[DD-RSH-CAM] CuAu-I AlAs2Ga, titanium substitutional on aluminum, chemically ordered alloy (remark: this method missed its lab check): maximum stable charge state = 1 e, q_min (lowest stable charge state) = -1 e
[DD-RSH-CAM] Y3Al5O12 garnet, titanium substitutional on aluminum, lattice site of multiplicity 16 and Wyckoff letter a, bonded to 6 O, bond lengths averaging 1.92 Å (remark: this method missed its lab check): maximum stable charge state = 1 e
[r2SCAN with HSE06 band edges] ZB gallium monoarsenide, iridium substitutional on gallium (remark: a charge may not be stable): maximum stable charge state = 2 e
[r2SCAN with HSE06 band edges] zinc-blende AlAs (space group F-43m), F on As's site (remark: a further charge may be stable): maximum stable charge state = 2 e, q_min (lowest stable charge state) = 0.00 e
[DFT-HSE06] zinc telluride (ZnTe) (space group #216), ruthenium substitutional on zinc: maximum stable charge state = 1 e, q_min (lowest stable charge state) = -1 e
[DFT-HSE06] adatom of H on free-standing puckered monolayer SnSe: highest stable charge state = 1 e, q_min (stable charge states) = -1 e
[DFT-HSE06] β-gallia (space group #12), fluorine in an interstitial position (remark: a lower state may be missing; the guest may have taken a host atom's site; the carriers may be the host's own; a charge may not be stable; this method missed its lab check): maximum stable charge state = 3 e
[DFT-HSE06] wurtzite beryllium monoxide, sulfur substitutional on oxygen (remark: a further charge may be stable; the carriers may be the host's own; a charge may not be stable): maximum stable charge state = 4 e
[DD-RSH-CAM] zinc-blende indium monoantimonide (space group #216), phosphorus in an interstitial position (remark: a lower state may be missing; this method missed its lab check): maximum stable charge state = 1 e, q_min (lowest stable charge state) = 0.00 e
[DFT-HSE06] anatase TiO2 (space group I41/amd), Cl on O's site (remark: a further charge may be stable; this method missed its lab check): maximum stable charge state = 1 e, q_min (lowest stable charge state) = 0.00 e
[r2SCAN with HSE06 band edges] 4H-carborundum (space group #186), cadmium substitutional on carbon, 2b site, CN = 4 (Si), d_avg = 1.88 Å (remark: a further charge may be stable): maximum stable charge state = 4 e, q_min (lowest stable charge state) = -1 e
[DD-RSH-CAM] monoclinic As2Se3 (space group P21/c), Cl on Se's site, on the 4e site with 2 As neighbours at a mean 2.41 Å (remark: this method missed its lab check): maximum stable charge state = 1 e, q_min (lowest stable charge state) = -1 e
[r2SCAN with HSE06 band edges] Cu2O (space group Pn-3m), interstitial Si (remark: a lower state may be missing; a further charge may be stable): maximum stable charge state = 2 e, q_min (lowest stable charge state) = -1 e
[r2SCAN with HSE06 band edges] bixbyite indium sesquioxide (space group #206), iridium substitutional on indium, lattice site of multiplicity 8 and Wyckoff letter a, bonded to 6 O, bond lengths averaging 2.18 Å (remark: a lower state may be missing; a further charge may be stable): maximum stable charge state = 3 e, q_min (lowest stable charge state) = 0.00 e
[DD-RSH-CAM] cubic Sc2O3 (space group Ia-3), Al on Sc's site, on the 8a site with 6 O neighbours at a mean 2.12 Å (remark: the carriers may be the host's own; a charge may not be stable; a further charge may be stable): maximum stable charge state = 2 e
[r2SCAN with HSE06 band edges] alpha-aluminum trifluoride (space group #167), copper substitutional on aluminum (remark: a further charge may be stable; this method missed its lab check): maximum stable charge state = 0.00 e, q_min (lowest stable charge state) = -2 e